compound	space group	theory	remark	E_f [eV per atom]	measured
rocksalt LaSe	-	WC	-	-2.02	formation enthalpy = -398.5 kJ/mol (298 K)
Sn2SbI	P-6m2	LDA	doubtful: it includes the strain energy of another functional's geometry	-0.26	-
GaAlO3	R-3	PBE	-	-2.41	-
PtCo3SiGe3	Pm	PBE	-	-0.34	-
Ca2ZrNbO6	I4/m	SevenNet-l3i5 (machine-learned potential)	-	-2.92	-
Ag2CuSn	P3m1	PBEsol	-	0.16	-
Rh2ZnGe3	Fmm2	PBE	-	-0.29	-
Li2Na3Ag3Se4	Cm	PBE	-	-0.67	-
Ge2ScGaS5	P3m1	rev-vdW-DF2	-	-0.88	-
PdMn	P4/mmm	MACE-MPA-0 (machine-learned potential)	not the ground state; doubtful: it relaxed to a cell whose proportions differ from the given one's by over 8%	-0.24	-
Co2Ni2SiGe3	Pm	r2SCAN	doubtful: it includes the strain energy of another functional's geometry	-0.26	-
ordered Mg0.375Zn0.625O	C2	MACE-MPA-0 (machine-learned potential)	-	-2.00	-
Ni6CdAlC2	P4/mmm	revTPSS	doubtful: it includes the strain energy of another functional's geometry	-0.13	-
NiPdSi2	P21/m	MACE-MPA-0 (machine-learned potential)	-	-0.52	-
NaLiTe	P4/nmm	PBE	-	-1.00	-
TiZn	R-3m	AM05	-	-0.03	-
Cu3PSb	Pmm2	PBE	-	0.16	-
Mn3Sb4O6F6	I-43m	PBE+U	-	-2.32	-
Au2In3Sn	R3m	PBEsol	-	-0.23	-
ordered NiGe0.25Si0.75	R3	PET-OMat-S (machine-learned potential)	-	-0.32	-
Ni3Au3Sn2	Pmm2	PBEsol	-	-0.03	-
In4GaPAs4	I4mm	PET-OMAD-S (machine-learned potential)	-	-0.03	-
InAlO3	Pm-3m	LDA	-	-2.18	-
Ni3RhAl4	Im-3m	r2SCAN	-	-0.77	-
KBaI3	R-3	WC	-	-1.98	-
KBiHf2O6	I-42m	PBE	doubtful: it includes the strain energy of another functional's geometry	-2.66	-
α-cristobalite SiO2	-	PBE+D3(BJ)	doubtful: it includes the strain energy of another functional's geometry	-2.78	formation enthalpy = -909.5 kJ/mol, or -3.142 eV/atom (α-cristobalite, 298 K)
Na2Mn2F7	Imm2	PBE+U	-	-2.93	-
ordered Sc0.6Ga0.4N	Immm	PBEsol	-	-1.28	-
In2B3PSb4	R3m	PW91	-	0.24	-
Sc4SSeTe4	C2/m	SevenNet-l3i5 (machine-learned potential)	doubtful: it includes the strain energy of another functional's geometry	-1.39	-
Ga6AlP2As5	Cm	MS2	doubtful: it includes the strain energy of another functional's geometry	-0.39	-